At the HSE06 on r2SCAN+rVV10 geometries level, zinc blende GaN with Ge on 12.5% of the cation sites and compensating vacancies on 4.17% of the cation sites (stress-free, one quasi-random Ga40Ge6N48 cell) (remark: not checked against measurements) shows a ΔE$_{VBM}$ with respect to the wurtzite phase (aligned at anion sites) of -0.16 eV and a conduction-band offset relative to the wurtzite phase, aligned at the anions of -0.13 eV.